Calculated properties

formula & symmetry & functional & E_f [eV per atom] \\
\hline
monoclinic Be2H(NH2)Br2 & C2, #5 & r2SCAN+rVV10 & -0.75 \\